Simulation summary

1. VW3N4 (space group Pmm2, orthorhombic), Mo_W (site 1 of 3), 1 out of 12: PBEsol energy of substitution -0.49 eV
2. Nb4InGaB2 (space group P-6m2), neutral B vacancy, 32-atom cell: r2SCAN+D3(BJ)-ATM N(E) within ~0.4 eV of E_F 0.435 states/eV per atom
3. Al4Nb3C6 (space group R-3m, rhombohedral), Mn_Nb (site 2 of 2), 1 out of 12: r²SCAN (remark: doubtful) energy of substitution 2.12 eV
4. ZrAuGa2 (space group P4/mmm, tetragonal), Cd_Ga, 1 out of 16: rev-vdW-DF2 N(E) within ~0.4 eV of E_F 0.397 states/eV per atom
5. Rb2NiBr4Cl2 (space group I4/mmm, tetragonal), (101) facet, 5.8 Å slab: SG4 (remark: doubtful: it includes the strain energy of another functional's geometry) γ_surf 0.06 J/m2
6. MgSc2In (space group Pmmm, orthorhombic), (110) facet, 7.7 Å slab: PBEsol work function Φ 3.95 eV
7. Y6RuGa2 (space group P-62m, hexagonal), (10-10) facet, 6.7 Å slab: HSE06 (remark: doubtful: it includes the strain energy of another functional's geometry) γ_surf 1.13 J/m2
8. KH4MnO2Cl3 (space group P-1, triclinic), N_O (site 2 of 2), 1 out of 8: PBEsol cell length a 6.295 Å, lattice constant b 6.829 Å, lattice constant c 9.215 Å, average distance from the dopant site to its 2 nearest neighbors 1.035 Å, relative change in mean atomic volume -0.416 %
9. Ti5Ni3 (space group Im-3m, cubic): r²SCAN bulk modulus B_0 150 GPa
10. Nb2MoReSe8 (space group Pmm2, orthorhombic), Fe_Mo, 1 out of 4: HSE06 total spin moment per cell 3.489 μB, largest local spin magnetic moment μ_spin 2.866 μB
11. LiH2N (space group C2/c, monoclinic), 2D form, 3-layer stack: optB88-vdW hole effective mass (harmonic mean over directions) 1.028 m0
12. YbPtSb (space group F-43m, cubic), (110) facet, 11.5 Å slab: SOGGA work function Φ 3.63 eV
13. Fe7Si (space group I4/mmm, tetragonal), (100) facet, 7.9 Å slab: PBEsol work function Φ 5.03 eV
14. Co11Pb3Si2 (space group P4/mmm): SevenNet-0 (machine-learned potential) bulk modulus B_0 143 GPa
15. Li5CuO4 (space group P-1, triclinic), (100) facet, 9.9 Å slab: r2SCAN+D3(BJ) γ_surf 0.96 J/m2
16. TaPt (space group P4/nmm, tetragonal), Pt_Ta[0], 32-site supercell: r²SCAN average nearest-neighbor outward relaxation at the defect site 0.009 Å, largest host-atom relaxation distance 0.024 Å